Calculated properties

Calculations on gaseous AlCl2(hfac) (name: dichloro(hexafluoroacetylacetonato)aluminium) with binary-encounter-Bethe (BEB) theory on Hartree-Fock orbitals with an ωB97M-V threshold (remark: this method missed its lab check) yield a peak total electron-impact ionization cross section of 21.8 Å².
Calculations on gaseous GeH3(SiMe3) (name: (trimethylsilyl)germane) with binary-encounter-Bethe (BEB) theory on Hartree-Fock orbitals with an ωB97M-V threshold (remark: this method missed its lab check) yield a peak total electron-impact ionization cross section of 16.6 Å².
Calculations on gaseous Ga(vinyl) (name: vinylgallium) with binary-encounter-Bethe (BEB) theory on G0W0 levels//ωB97X-D3(BJ) (remark: this method missed its lab check) yield a peak total electron-impact ionization cross section of 8.98 Å².
With binary-encounter-Bethe (BEB) theory on Hartree-Fock orbitals with an ωB97M-V threshold, we obtain for gaseous SbMe2(NiPr2) (name: (diisopropylamido)dimethylantimony) (remark: this method missed its lab check) a peak total electron-impact ionization cross section of 28.8 Å².
With binary-encounter-Bethe (BEB) theory on G0W0 levels//ωB97X-D3(BJ), we obtain for gaseous SeS (name: selenium monosulfide) (remark: this method missed its lab check) a peak total electron-impact ionization cross section of 8.17 Å².
Calculations on gaseous TaMeCl4 (name: tetrachloro(methyl)tantalum) with binary-encounter-Bethe (BEB) theory on G0W0 levels//ωB97X-D3(BJ) (remark: not checked against measurements) yield a peak total electron-impact ionization cross section of 21.3 Å² and an electron energy at the peak of the ionization cross section of 69 eV.
Calculations on gaseous GaHI (name: hydridoiodogallium) with binary-encounter-Bethe (BEB) theory on Hartree-Fock orbitals with an ωB97M-V threshold (remark: this method missed its lab check) yield a peak total electron-impact ionization cross section of 9.11 Å².
With binary-encounter-Bethe (BEB) theory on G0W0 levels//ωB97X-D3(BJ), we obtain for gaseous Se(OH)(OEt) (name: ethoxo(hydroxo)selenium) (remark: this method missed its lab check) a peak total electron-impact ionization cross section of 13.6 Å².